Ti5In2Bi (I4/mmm, #139) / r2SCAN / cell length a 4.209 Å / c-axis lattice parameter 16.94 Å
(001) VSiO3 surface (C2/c, #15), 9.9 Å thick film / HSE03 (remark: not the ground state) / net magnetization 0.50 μB/atom
YZn2Ga (P63/mmc) / PBEsol / average volume per atom 18.0 Å³ per atom
Pb4SnS3Te2 (I4mm) / r2SCAN / average volume per atom 30.3 Å³ per atom
Ta3W3Mo2 (Immm) / HSE06 / calculated bandgap energy 0.00 eV
MnReAu2Ga4 (C2/m, #12) / PBEsol / mean separation ⟨d⟩ between manganese and its 12 closest neighbors 2.731 Å / mean separation ⟨d⟩ between rhenium and its 12 closest neighbors 2.730 Å
MoP (P3m1, #156), Br incorporated on the P sublattice, substituted fraction x = 1/18 / PBEsol / substitution energy 3.63 eV
(001) Ti3SiC surface (Pnma, #62), 11.8 Å thick film / HISS (remark: doubtful: it includes the strain energy of another functional's geometry) / surface formation energy 2.65 J/m^2
NaAlF4 (P2_1/m, #11) / PBEsol / cell length a 3.655 Å / lattice parameter b 5.290 Å / c-axis lattice parameter 7.738 Å
Ba2LaTaO6 (R-3), Cd substituting for La, 1 in 4 / r2SCAN (remark: doubtful) / M_tot per cell 1 μ_B
Ti12InSn3 (Pmmm, #47), neutral missing Ti atom (site 4 of 5), supercell of 32 atoms / r2SCAN / average outward breathing displacement of the defect's nearest neighbours -0.001 Å / largest atomic shift in the host crystal 0.159 Å
Pt5Se9Te (P1, #1), neutral missing Pt atom (site 2 of 5), 30-atom supercell, referenced to the pure elements / rVV10 / defect formation enthalpy ΔH_f 2.37 eV
GaNbO4 (Pnc2) / WC / orientationally averaged effective hole mass (harmonic average) 2.286 m_e
Zr2Ti2N3 (C2/m, #12) / r2SCAN / average volume per atom 12.3 Å³ per atom
L12 MnNi3 / PBEsol / cell length a 3.504 Å; vs experiment: a = 3.59 Å (L1_2)
(11-20) wurtzite MgS surface, 10.1 Å thick film / PBEsol / E_vac − E_CBM 3.10 eV